With PET-OMAD-S (machine-learned potential), we obtain for LiHfPtGa [F-43m] a lowest q = 0 optical phonon frequency ν_opt (minus sign if imaginary) of 145.3 1/cm, an isotropic average of the lattice thermal conductivity tensor at 300 K of 7.610 W/m-K and a lattice thermal conductivity (κ_xx + κ_yy + κ_zz)/3 at 300 K with one isotope per element of 7.715 W/m-K.